First-principles data

[DFT (LDA)] gallium scandium nitride GaSc2N3 (P3m1, no. 156) (remark: doubtful: it includes the strain energy of another functional's geometry): heat of formation = -1.77 eV per atom
[DFT (r2SCAN)] AuZr2 intermetallic (I4/mmm, no. 139) (remark: without LO-TO splitting): highest phonon wavenumber at q = 0 (without LO–TO splitting) = 217 cm^-1
[PBE+U] sodium manganese oxide NaMnO2 (P-1, no. 2), +1% uniaxial deformation along [001], cell otherwise fixed (remark: doubtful: it includes the strain energy of another functional's geometry): energy difference ΔE with respect to the unstrained lattice = -0.796 meV atom⁻¹
[AM05] potassium molybdenum bromide K3MoBr6 (Fm-3m, no. 225), lattice parameters set to K3MoCl6 values: net spin moment = 0.30 μ_B/atom
[DFT-PBEsol] YAl4BN6 (P3m1): mean atomic volume = 10.8 A^3/atom
[PET-OMat-S (machine-learned potential)] AlC2Ti3 MAX phase: heat of formation = -0.81 eV per atom
[DFT-PBEsol] lithium tantalum niobium oxide Li2TaNbO6 (R-3, no. 148), biaxial ε∥ = +2%, (0001) plane: cell length a = 5.265 angstrom, unit-cell edge length c = 13.53 angstrom, mass density = 5.886 g/cc, mean nearest-neighbor separation = 1.999 angstrom, minimum first-shell coordination distance d_min of Ta = 1.988 angstrom, maximum distance from Ta to its first-shell neighbors = 1.988 angstrom
[DFT-PBE] indium gallium aluminum antimonide In2GaAlSb4 (P3m1, no. 156): mass density = 5.079 g/cc, mean nearest-neighbor separation = 2.757 angstrom, cell length a = 4.531 angstrom, unit-cell edge length c = 14.96 angstrom, average nearest-neighbor distance at the 4-coordinate Sb site = 2.786 angstrom
[DFT (LDA)] BSc3Sn (Pm-3m, no. 221), +2% uniaxial deformation along [111], cell otherwise fixed: minimum optical phonon frequency ω_min at the Γ point (imaginary modes negative) = 118.2 cm^-1
[WC] In2Ni3S2 shandite: density of states within about 0.2 eV of the Fermi energy = 0.462 states/eV per atom
[CHGNet 0.3.0 (machine-learned potential)] Cs4Ge3S3 (Fmm2, no. 42), under 0.5 GPa: mean atomic volume = 35.0 A^3/atom
[DFT-PBEsol] H2O5SiZn2 (Imm2, no. 44): conduction-band effective mass = 0.40 m_e
[DFT (r2SCAN)] Hf2Ag intermetallic (I4/mmm, no. 139) (remark: without LO-TO splitting): highest phonon wavenumber at q = 0 (without LO–TO splitting) = 162 cm^-1
[revPBE+D3(BJ)] ordered Mg0.5Zn0.5O (P4/mmm, no. 123), biaxial ε∥ = -2.25%, (100) plane: energy difference ΔE with respect to the unstrained lattice = 10.81 meV atom⁻¹, average of the two in-plane principal stresses (tension taken as positive) = -8.319 GPa
[PET-OMat-S (machine-learned potential)] titanium molybdenum nitride TiMoN (I-4m2, no. 119), biaxial ε∥ = +1.6%, (001) plane: energy difference ΔE with respect to the unstrained lattice = 5.795 meV atom⁻¹, average of the two in-plane principal stresses (tension taken as positive) = 4.561 GPa
[DFT-PBEsol] Ge2N4Si (P2_1/m, no. 11), biaxial ε∥ = +1.5%, (001) plane: energy difference ΔE with respect to the unstrained lattice = 5.739 meV atom⁻¹, average of the two in-plane principal stresses (tension taken as positive) = 5.503 GPa